Computed values

Q: What does r2SCAN molecular dynamics give for the recoil ejection of Hf from the surface of a-HfO2, initially bare, with O swapped for 2 Br at 0.8 nm⁻² (kick along the outward normal to the Hf atom, which has 5 Hf-O and 1 Hf-Br bonds to the surface and lies 1.65 Å below the highest atom, 1.19 nm² cell at 0 K, one trajectory after a recoil of 19.2 eV, the departing fragment being the kicked atoms with any ligands that hung on them, less any that have broken away) (remark: a learned potential made the glass)?
A: The restoring force acting on the outgoing fragment, t = 13.1 fs is 5.76 eV/Å, the restoring force acting on the outgoing fragment, t = 23.93 fs is 5.32 eV/Å, the restoring force acting on the outgoing fragment, t = 38.11 fs is 4.36 eV/Å, the restoring force acting on the outgoing fragment, t = 50.96 fs is 2.52 eV/Å, the restoring force acting on the outgoing fragment, t = 67.31 fs is 4.78 eV/Å and the restoring force acting on the outgoing fragment, t = 85.09 fs is 9.00 eV/Å.

Task: estimate the r2SCAN with semicore states result for an O atom (bonded to 1 Ga and 2 Zn at 1.83 to 1.96 Å) in amorphous Ga-Zn oxide (Ga:Zn = 1:5) (defect-free, quenched sample 4) (remark: such values missed their lab check; a learned potential made the glass).
Answer: oxygen-17 quadrupolar coupling C_Q 4.79 MHz

Q: What does rev-vdW-DF2//r2SCAN+rVV10 give for the ligand transfer Cl* + Ga(CH3)3 → CH3* + GaCl(CH3)2, which hands CH3 to a top Mg atom (originally bonded to 5 Cl) on MgCl2 surface with (10-14) orientation (1.56 nm² cell) (remark: r2SCAN+rVV10 missed its lab check on barriers; no saddle was found)?
A: The E(TS) − E(adsorbed state) is 1.71 eV and the overall energy barrier, desorption included (largest energy rise from any state to any later state) is 1.71 eV.

Task: estimate the r2SCAN with a full core hole result for an O atom (neighbours Ga at 1.84 Å (which has 4 O), Ga at 1.90 Å (5 O), Ga at 2.05 Å (5 O)) in amorphous oxide of Ga and Zn in the atomic ratio 5:1 (defect-free, quenched sample 8, 1 eV broadening, energy scale calibrated to ZnO's measured peak) (remark: such values missed their lab check; a learned potential made the glass).
Answer: oxygen K-edge XAS onset (0.25 Mb cross-section threshold) 532.51 eV, O K-edge XAS centroid (528–548 eV) 538.81 eV, photon energy of the 1st of 3 absorption maxima at the oxygen K edge 534.9 eV, O K-edge photoabsorption peak location (no. 2 of 3) 540.3 eV and energy of the 3rd of 3 peaks in the O K-edge XAS spectrum 546.1 eV

Q: What does PBEsol on r2SCAN geometries give for vacancy-mediated migration of In in Mo2C (space group Pbcn) (on Mo's site, paired with a vacancy of Mo, axes a < c < b, rich limits set by the pure elements or spontaneous vacancies, ignoring other compounds) (remark: the same calculation in r2SCAN missed its lab check; diffusion in real samples may be far faster)?
A: The Ea for diffusion, equilibrium cv, Mo-rich is 5.50 eV and the Ea for diffusion, equilibrium cv, C-rich is 5.20 eV.

Task: estimate the r2SCAN+rVV10//rev-vdW-DF2 result for ring opening of adsorbed cyclo[C(CH3)(NCH3)N(CH3)SiH] to SiHC(CH3)(NCH3)2* on Ni(111) (remark: not checked against measurements).
Answer: reaction energy with each species adsorbed separately 0.62 eV

Task: estimate the r²SCAN result for the P6₃mc phase of ZnO with 1.39% of its oxygen atoms replaced by hydrogen (5.9×10²⁰ cm⁻³) (periodic array of neutral dopants, at the undoped r2SCAN lattice, no spin-orbit coupling) (remark: not checked against measurements).
Answer: electron Fermi energy referenced to the conduction band edge 0.776 eV

Q: What does rev-vdW-DF2 give for the band of the bend of OH bonded to Hf (one mode per cell) at the reacting site after the step Hf-O-H* + ZnEt2 → Hf-O-ZnEt* + C2H6 (earlier: HfCl4 binds at O-H and loses Cl as HCl, then H2O replaces the grafted group's Cl with OH, releasing HCl (three times)) on (101) surface of α-cristobalite SiO2 with 4.9 Q³ silanols/nm² (1.6 nm² cell) (remark: not checked against measurements; the product may have lower forms; less sure, as it couples to atoms that were held)?
A: The out-of-plane IR intensity per cell is 18 km/mol.